DFT results

According to r²SCAN+rVV10, Rb3KAg2As2 [Pm, monoclinic] has a ΔH_f of -0.47 eV atom⁻¹.